{"compound": "Sc1 Si4 Ti1 Zr4", "space_group": "P4/m, #83", "method": "r2SCAN", "net magnetization [μ_B/atom]": 0.12}
{"compound": "Ba2 In1 Pt1 Sr6", "space_group": "Fm-3m, #225", "method": "r2SCAN", "net magnetization [μ_B/atom]": 0.03}
{"compound": "NiCo2Ti3(PO4)6", "space_group": "R3", "method": "r²SCAN+U", "net magnetization [μ_B/atom]": 0.11}
{"compound": "D03 CrFe3", "method": "r2SCAN", "net magnetization [μ_B/atom]": 1.43}
{"compound": "Co2 La4 Sr1", "space_group": "P-1, #2", "method": "r2SCAN", "net magnetization [μ_B/atom]": 0.00}
{"compound": "Cu2 Gd1 P2 Rb1", "space_group": "P-3m1, #164", "method": "r2SCAN", "net magnetization [μ_B/atom]": 0.00}
{"compound": "Co1 Sc8 Sn2", "space_group": "Immm, #71", "method": "r2SCAN", "net magnetization [μ_B/atom]": 0.35}
{"compound": "F1 H1 O1 V1", "space_group": "P2_12_12_1, #19", "method": "r²SCAN+U", "net magnetization [μ_B/atom]": 0.00}
{"compound": "Sc2H", "space_group": "Pna21", "method": "r2SCAN", "net magnetization [μ_B/atom]": 0.10}
{"compound": "NaVTcS3", "space_group": "P-1", "method": "r2SCAN", "net magnetization [μ_B/atom]": 0.00}
{"compound": "NaCrP2S6", "space_group": "P21/c", "method": "r2SCAN", "net magnetization [μ_B/atom]": 0.00}
{"compound": "Eu1 Gd2 Te4", "space_group": "P2/m, #10", "method": "r²SCAN+rVV10", "net magnetization [μ_B/atom]": 3.00}
{"compound": "KV5Te8", "space_group": "C2/m", "method": "r²SCAN+rVV10", "net magnetization [μ_B/atom]": 0.71}
{"compound": "Ni15Cu4Zn", "space_group": "P4/mmm", "method": "r2SCAN", "net magnetization [μ_B/atom]": 0.41}
{"compound": "Cr1 Si2 Ta1", "space_group": "Pbam, #55", "method": "r2SCAN", "net magnetization [μ_B/atom]": 0.00}
{"compound": "Fe1 Mn1 Si2", "space_group": "P2_1, #4", "method": "r2SCAN", "net magnetization [μ_B/atom]": 0.79}
{"compound": "Cs2Y2US6", "space_group": "C2/m", "method": "r²SCAN+rVV10", "net magnetization [μ_B/atom]": 0.00}
{"compound": "La5 Sr1", "space_group": "P4/mmm, #123", "method": "r2SCAN", "net magnetization [μ_B/atom]": 0.00}
{"compound": "Ba2 Np1 Rb3 S6", "space_group": "C2/m, #12", "method": "r²SCAN+rVV10", "net magnetization [μ_B/atom]": 0.00}
{"compound": "Fe4NiPt", "space_group": "Pmmm", "method": "r2SCAN", "net magnetization [μ_B/atom]": 2.17}
{"compound": "Cr2 Na3 Pa1 S6", "space_group": "C2/m, #12", "method": "r2SCAN", "net magnetization [μ_B/atom]": 0.67}
{"compound": "Co5 Ge1 Mn6", "space_group": "Cmmm, #65", "method": "r2SCAN", "net magnetization [μ_B/atom]": 2.21}
{"compound": "TlFe2AuI8", "space_group": "C2/m", "method": "r²SCAN+U+rVV10", "net magnetization [μ_B/atom]": 0.00}
{"compound": "Cr1 F5 In2", "space_group": "C2/m, #12", "method": "r²SCAN+U+rVV10", "net magnetization [μ_B/atom]": 0.00}
{"compound": "Br4 Cu1 Li1 Tl1", "space_group": "P-1, #2", "method": "r²SCAN+U+rVV10", "net magnetization [μ_B/atom]": 0.00}
{"compound": "Sc3C", "space_group": "R-3m", "method": "r2SCAN", "net magnetization [μ_B/atom]": 0.00}
{"compound": "CuMgMn3O8", "space_group": "C2/m", "method": "r²SCAN+U", "net magnetization [μ_B/atom]": 0.62}
{"compound": "I3 S1 U1", "space_group": "Imma, #74", "method": "r²SCAN+rVV10", "net magnetization [μ_B/atom]": 0.20}
{"compound": "Cs1 O7 P2 Ti1", "space_group": "P2_1/c, #14", "method": "r²SCAN+U", "net magnetization [μ_B/atom]": 0.09}
{"compound": "C1 Y2 Zn1", "space_group": "P6_3/mmc, #194", "method": "r2SCAN", "net magnetization [μ_B/atom]": 0.00}
{"compound": "Li2 Pu1 Se6 Zr2", "space_group": "C2/m, #12", "method": "r2SCAN", "net magnetization [μ_B/atom]": 0.00}
{"compound": "Na2U2HfSe6", "space_group": "C2/m", "method": "r²SCAN+rVV10", "net magnetization [μ_B/atom]": 0.55}